At the HSE06+D3 level, AuInTe2 (Pccm) shows a calculated bandgap energy of 1.39 eV.
According to HSE, the Cu2Ti (10-10) surface (#191) (3.6 Å thick film) has a calculated bandgap energy of 0.00 eV.
According to GGA-PBEsol, RuCo5Cu2 (Immm) has a calculated bandgap energy of 0.00 eV.
According to HSE, the CmAs (001) surface (#225) (14.5 Å thick film) has a calculated bandgap energy of 0.00 eV.